crystal, space group, case, method, remark, formation energy [eV]
Co₃Ge₃RuSi, "R3, #146", "neutral Ru on the Ge site, 32-atom cell, from the pure elements", r²SCAN, doubtful: it includes the strain energy of another functional's geometry, 1.5